Compound	Symmetry	Case	Theory	Remark	Result
surface reaction CHCHCHCCH_ads → CHCHCHC_ads + CH_ads at the Co/Si-terminated (100) surface of CoSi	-	-	optB88-vdW//rev-vdW-DF2	the same calculation in rev-vdW-DF2 missed its lab check	activation barrier from the adsorbed reactant 1.28 eV
gaseous SiEt(NMe2)2⁺	-	singlet, cation of: bis(dimethylamido)(ethyl)silicon	ωB97X-D3(BJ)	-	Si-C distance (center to ligand) 1.841 Å; Si-N distance (center to ligand) 1.657 Å; smallest C-Si-N angle 119 degrees; largest C-Si-N angle 121 degrees; N-Si-N angle 120 degrees
vanadium nitride (VN)	P6̄m2	vacancy-mediated migration of cobalt, substituting for V, as a complex with a vacant V site	DFT-r2SCAN	-	Bader charge of Co (at the transition state) 0.76 e; magnetic moment of Co (at the transition state) 1.70 μB; relaxation volume (at the transition state) 0.2 Å³; shortest Co-N distance (at the transition state) 1.99 Å; shortest Co-V distance (at the transition state) 2.30 Å
aqueous half-reaction [Cu(C4H13N3)(H2O)2]²⁺ + e⁻ ⇌ [Cu(C4H13N3)(H2O)]⁺ + H2O	-	ligand, in any protonation state: diethylenetriamine	PBE0-D3(BJ)/SMD//B3LYP-D4 with no outer waters and a literature proton hydration energy	the same calculation in ωB97M-V/SMD missed its lab check; the method's mean absolute error on like measurements is 0.38 V	standard reduction potential vs SHE -0.26 V